DFT results

We ran DFT (PBEsol) on the (100) orthorhombic BeCdSe2 surface (Pna21, No. 33) (thickness t = 6.7 Å) and found that its theoretical electronic band gap is 2.09 eV.
We ran HISS on a two-dimensional crystal of hexagonal In2SSe (P63mc, No. 186) (2 monolayers) and found that its theoretical electronic band gap is 2.42 eV.